First-principles data

Formula; Case; Method; Remark; Energy of the transition state relative to the gas-phase reactant [eV]
the reaction NbCl5* → NbCl4* + Cl* on Si-terminated NbSi2(10-12) precovered with 5.2 I per nm²; 1.53 nm² cell; optB88-vdW//rev-vdW-DF2; "the same calculation in rev-vdW-DF2 missed its lab check on clean surfaces' barriers; any barrier to entering the layer is left out; only an estimate, as no saddle converged"; -0.72